First-principles data

r²SCAN ΔSCF on r²SCAN+rVV10 geometries gives a surface Cu atom (bonded to 9 Cu, and to F of the adsorbate; 0.1 Å above the adsorbate-free surface's top heavy atom; one of 6 alike) beside intact adsorbed IF5 on clean Cu(111) surface (1.14 nm⁻² coverage) (remark: its lab check passed, but had no case like this; partly dissociated, with a bond stretched by over 18%) a binding energy of the Cu 2p3/2 photoemission line (zero at the Fermi level, calibrated using one measured line) of 932.40 eV, a Cu 2p3/2 BE shift from the substrate signal of -0.40 eV, a Cu 2p3/2 XPS shift due to initial-state effects, measured from the substrate's own peak of -0.49 eV and a relaxation contribution to the Cu 2p3/2 chemical shift with respect to the substrate peak of 0.09 eV.